First-principles data

Task: estimate the PBEsol ΔSCF on r2SCAN+rVV10 geometries result for a Si atom (bonded to 2 H and 2 Cl, and to N of the surface) of intact adsorbed SiH2Cl2 on amorphous Si3N4 with 4.3 NH2 and 4.3 NH per nm² (coverage 0.86 per nm²) (remark: not checked against measurements; one small patch, and a learned potential made the glass; the surface is metastable, as it has a lower form).
Answer: core-level Si 2p3/2 binding-energy shift (relative to Si bonded to 2 H and 2 Cl in gaseous SiH2Cl2) -2.99 eV

Q: What does CCSD(T)//PBE0-D3(BJ) give for the gas-phase reaction CrF4 → CrF3 + F?
A: The bond dissociation enthalpy at 298 K is 358.8 kJ/mol.

Q: What does PW6B95-D3(BJ)//ωB97X-D3(BJ) give for the oxidative addition Ru(CO)4(g) + NH3(g) → RuH(NH2)(CO)4(g) (remark: the same calculation in ωB97M-V missed its lab check on transition metals' reaction enthalpies)?
A: The reaction enthalpy at 298 K is 3.1 kJ/mol.

Q: What does scalar-relativistic CCSD(T) give for an isolated pair of neutral B and Co atoms (lowest electronic state found, relative to the separate atoms) (remark: not checked against measurements)?
A: The interaction energy (0.1 Å apart) is 9643.3 eV, the interaction energy (0.125 Å apart) is 6728.3 eV, the interaction energy (0.15 Å apart) is 4909.4 eV, the interaction energy (0.2 Å apart) is 2815.2 eV, the interaction energy (0.25 Å apart) is 1727.8 eV and the interaction energy (0.3 Å apart) is 1123.8 eV.

Task: estimate the r2SCAN+rVV10//rev-vdW-DF2 result for the reaction CH2N* → CH2* + N* on Si-terminated C54-TiSi2(111) (remark: not checked against measurements).
Answer: reaction energy (each species adsorbed separately) -0.75 eV

Task: estimate the r2SCAN+rVV10 result for HNMe2 adsorbed on hydroxylated rutile SnO2(110), with 4.7 terminal OH and 4.7 bridging OH per nm² (molecular adsorption, coverage 0.78 nm⁻²).
Answer: shortest hydrogen bond (O-H···N, from the surface's H to the acceptor) 1.61 Å

Task: estimate the ωB97M-V/C-PCM//B3LYP-D4 with no outer waters result for the aqueous half-reaction [V(OH)2(H2O)4]⁺ + H⁺ + e⁻ ⇌ [V(OH)(H2O)5]⁺ (remark: the same calculation in ωB97M-V/SMD missed its lab check).
Answer: standard reduction potential vs SHE -0.30 V

Task: estimate the r2SCAN+rVV10//rev-vdW-DF2 result for BH3(ads) → BH2(ads) + H(ads) on Ir(111) at a F precoverage of 13.6 nm⁻² (surface cell area 1.03 nm²) (remark: not checked against measurements).
Answer: reaction energy (each species adsorbed separately) -1.55 eV

Task: estimate the r2SCAN meta-GGA result for a free-standing 0.75 nm diameter [110] nanowire of TiN (space group Fm-3m) (14 atoms per repeat, as Ti7N7, 300 K, current along the wire) (remark: not checked against measurements; magnetic here, unlike the bulk, perhaps spuriously).
Answer: ballistic conductance 1.74 G₀, ballistic conductance per cross-sectional area 0.303 ×10¹⁵ S/m², ratio to the bulk's ballistic conductance per area 0.241, ratio to the bulk's conductivity (at the same constant relaxation time) 0.177 and share of the ballistic conductance in the majority spin channel 43 %

Q: What does ωB97M-V without VV10//ωB97X-D3(BJ) give for gaseous WOF4(NHMe2) (name: (dimethylamine)tetrafluorooxotungsten) (remark: not checked against measurements)?
A: The mean static electronic polarizability is 11.8 Å³.

Q: What does B2GP-PLYP-D3(BJ)//ωB97X-D3(BJ) give for the electron-impact fragmentation of W(CO)4(PF3) gas into the positive ion W(CO)4⁺ and the negative ion PF3⁻ (remark: not checked against measurements)?
A: The thermochemical threshold energy at 0 K is 10.58 eV.

Task: estimate the harmonic transition-state theory on rev-vdW-DF2 result for the reaction CH2NH2* → CHNH2* + H* on Mo/N-terminated β-Mo2N(001) (remark: this method missed its lab check on barriers; the program warned about an electronic state).
Answer: log10 of the forward rate constant in s⁻¹ (200 °C) 6.4, log10 of the forward rate constant in s⁻¹ (300 °C) 7.4 and log10 of the forward rate constant in s⁻¹ (400 °C) 8.2

Task: estimate the DFT (PBEsol) result for the band of the rock of CH3 bonded to Si (the highest in wavenumber of 3 such; 2 modes per cell) at the reacting site after the step O-H* + SiMe3Cl → O-SiMe2Cl* + CH4 on amorphous SiO2 surface carrying 4.1 × 10¹⁴ OH/cm² (cell area 1.5 nm²) (remark: such values missed their lab check in r2SCAN+rVV10; one small patch, and a learned potential made the glass; the product may have lower forms).
Answer: harmonic wavenumber (intensity-weighted mean) 808 cm-1

Task: estimate the ωB97M-V//ωB97X-D3(BJ) result for Cl loss from SeOCl⁺ to give SeO⁺ in the gas phase (remark: not checked against measurements).
Answer: dissociation energy at 0 K 2.71 eV

Task: estimate the transition-state theory on PBE0-D3(BJ) result for the gas-phase reaction Sn(OMe)4 + HF → SnF(OMe)3 + MeOH (remark: not checked against measurements; the saddle lies below the separated products; the reactants first form a complex; the barrier from the reactants' complex may be much higher).
Answer: log10 of the rate per molecule in s⁻¹ under 100 Pa of the co-reactant (200 °C) 6.6, log10 of the rate per molecule in s⁻¹ under 100 Pa of the co-reactant (300 °C) 6.0 and log10 of the rate per molecule in s⁻¹ under 100 Pa of the co-reactant (400 °C) 5.5

Task: estimate the r2SCAN on r2SCAN+rVV10 geometries result for a C atom (bonded to 4 Cl) of gaseous carbon tetrachloride (CCl4) (isolated molecule).
Answer: Bader charge of C (ground state) 0.54 e and Bader charge of C (with the core hole, counting its charge) -0.21 e

Q: What does r2SCAN+SOC give for half-Heusler LiInSn (space group F-43m) (structure optimized with r2SCAN) (remark: its Fermi surface is small, so slight doping could change this greatly)?
A: The ballistic conductance per area (across the (001) plane) is 0.0384 ×10¹⁵ S/m², the ballistic conductance per area (across the (110) plane) is 0.0390 ×10¹⁵ S/m² and the ballistic conductance per area (across the (111) plane) is 0.0383 ×10¹⁵ S/m².

Q: What does LAK on r2SCAN geometries give for a Zn atom (bonded to 4 O at 1.94 to 1.99 Å) in a-InGaZnO (In:Ga:Zn = 1:1:2) (quenched, defect-free, sample ID 2) (remark: such values missed their lab check; a learned potential made the glass)?
A: The quadrupole coupling C_Q of ⁶⁷Zn is 10.3 MHz.

Task: estimate the PBE0-D3(BJ)//ωB97X-D3(BJ) result for the gas-phase dissociative ionization e⁻ + InH2(OiPr) → InH2⁺ + OiPr + 2 e⁻ (remark: not checked against measurements).
Answer: thermochemical threshold energy at 0 K 9.92 eV

Task: estimate the r2SCAN+rVV10 result for rutile-type TiO2 with 1 Al on the Ti sublattice and 1 F on the O sublattice per 8-formula-unit cell ((001) epilayer, -2% biaxial strain, most stable atomic arrangement identified, sp. gr. Cm) (remark: not checked against measurements).
Answer: mean bond length of Al 1.889 Å, shortest bond of Al 1.882 Å, effective coordination number of Al 6, largest displacement of Al from its ideal site 0.03 Å, mean bond length of Ti 1.931 Å and shortest bond of Ti 1.798 Å

Task: estimate the ωB97M-V//PBE0-D3(BJ) result for the gas-phase reaction ZnMe(OtBu) → ZnMe + OtBu (remark: not checked against measurements; unsure, as CCSD(T) disagrees).
Answer: bond dissociation enthalpy at 298 K 370.8 kJ/mol, Gibbs energy of reaction at 298 K and 1 bar 325 kJ/mol, Gibbs energy of reaction at 500 K and 1 bar 291 kJ/mol and Gibbs energy of reaction at 700 K and 1 bar 257 kJ/mol

Task: estimate the r2SCAN with HSE06 band edges result for interstitial chromium in zinc-blende GaP (space group F-43m) (remark: a lower state may be missing; such peaks were too low in GaN).
Answer: emission peak if radiative (hole capture at charge 0) 1.71 eV

Task: estimate the RPBE//rev-vdW-DF2 result for the reaction Mo(CH2CHCH2)* + O* → Mo* + CH2CH(CH2)O* on Mo(321) (remark: this method puts whole depositions too far uphill).
Answer: reaction energy (each species adsorbed separately) 1.67 eV

Q: What does transition-state theory on r2SCAN+rVV10 (no better than guessing on published processes) give for the initial uptake of (1-ethyl-1,4-cyclohexadiene)(ethylbenzene)ruthenium after the inhibitor acetic acid (100 Pa; a layer with a one-molecule gap in each cell wherever it stays, which leaves SiOCH with none) on bare Ru(0001) versus methylated amorphous SiO2 (a model of SiOCH), with 2.8 Si-CH3 and 1.4 OH per nm² (precursor at 10 Pa) (remark: this method missed its lab check on sticking probabilities; first steps on ideal surfaces, not a film's selectivity; one patch of a glass that a learned potential made; the limits are for a further step that takes 1 s or no time; the slab may have a lower form; this approach missed its lab check on selectivity; uptake on Ru(0001) is rough; uptake on SiOCH may be too low)?
A: The lower limit of log10 of the uptake rate on Ru(0001) over that on SiOCH (150 °C) is -15.6, the lower limit of log10 of the uptake rate on Ru(0001) over that on SiOCH (250 °C) is -12.1, the lower limit of log10 of the uptake rate on Ru(0001) over that on SiOCH (350 °C) is -9.8, the upper limit of log10 of the uptake rate on Ru(0001) over that on SiOCH (150 °C) is -13.6, the upper limit of log10 of the uptake rate on Ru(0001) over that on SiOCH (250 °C) is -8.0 and the upper limit of log10 of the uptake rate on Ru(0001) over that on SiOCH (350 °C) is -5.0.

Q: What does r2SCAN-D4//ωB97X-D3(BJ) give for the gas-phase electron-impact dissociative ionization e + Ru(C6H6)2 → Ru(C6H6)⁺ + C6H6 + 2e (remark: not checked against measurements)?
A: The thermochemical threshold energy at 0 K is 8.37 eV.

Q: What does scalar-relativistic r2SCAN give for a free pair of neutral scandium and bromine atoms (unrestricted formalism, lowest electronic state obtained)?
A: The expectation value of S² (0.6 Å apart) is 0.00, the expectation value of S² (0.7 Å apart) is 0.00, the expectation value of S² (0.8 Å apart) is 0.00, the expectation value of S² (0.9 Å apart) is 0.00, the expectation value of S² (1 Å apart) is 6.01 and the expectation value of S² (1.1 Å apart) is 6.01.

Task: estimate the ωB97M-V//ωB97X-D3(BJ) result for H loss from GaH2Br⁺ to give GaHBr⁺ in the gas phase (remark: not checked against measurements).
Answer: dissociation energy at 0 K 0.57 eV

Q: What does CCSD(T)//ωB97X-D3(BJ) give for the electron-impact fragmentation of GeCl2(NH2) gas into the positive ion GeCl2⁺ and the negative ion NH2⁻ (remark: not checked against measurements)?
A: The thermochemical threshold energy at 0 K is 11.06 eV.

Q: What does HISS give for one added water molecule (whole or as two hydroxyls) in amorphous In-Ga-Zn oxide (In:Ga:Zn = 1:2:1) (at a site beside a void where it rests at charge 0 as two hydroxyls, with O bonded to Ga at 1.88 Å, In at 2.18 Å, and O bonded to Ga at 1.90 Å, In at 2.33 Å) (remark: a learned potential made the glass; not checked against measurements, and a related check on crystals missed; one site in one model)?
A: The energy as two hydroxyls less that as the whole molecule is -1.01 eV.

Task: estimate the r2SCAN+rVV10 result for the reaction Mg(C5H5)2(g) + H* → MgC5H5* + C5H6(g) (exchange with a surface group; the molecule's C atom bonds to the surface group's H atom, and the rest of the molecule stays on the surface) at a surface Al atom on H-covered (0001) surface of AlN (θ(H) = 3/4, in-plane cell area 1.00 nm²).
Answer: zero-point correction to the activation barrier (from an intermediate) 0.02 eV, zero-point correction to the transition-state energy (relative to the separated reactants) 0.04 eV and zero-point correction to the adsorption energy before reaction 0.00 eV

Task: estimate the transition-state theory with Eckart tunneling on ωB97M-V//ωB97X-D3(BJ) result for the gas-phase oxidative addition Rh(CH2CHCH2)(CO) + H2O → RhH(CH2CHCH2)(OH)(CO) (remark: this method missed its lab check on rates; may be far slower at low pressure).
Answer: log10 of the reaction probability per collision (100 °C, high-pressure limit) -11.8, log10 of the reaction probability per collision (200 °C, high-pressure limit) -10.3, log10 of the reaction probability per collision (300 °C, high-pressure limit) -9.3 and log10 of the reaction probability per collision (400 °C, high-pressure limit) -8.5

Task: estimate the rev-vdW-DF2 on r2SCAN+rVV10 geometries result for the reaction B-N + NH3 → B-NH2 + H-N of one molecule with one B-N bond in a-BN (sp²) (one representative bond, d(B–N) = 1.46 Å, forming ∠B–N–B = 106° and 128°, attacked B bound to 3 N, leaving N to 3 B) (remark: barely checked against measurements; the glass is a bond-switching model; other bonds change too; probably about 0.2 eV too low, to judge by coupled cluster on molecules; the highest of 2 saddles; the molecule is no longer intact at the start).
Answer: activation barrier (from the molecule's lowest state beside the bond) 1.66 eV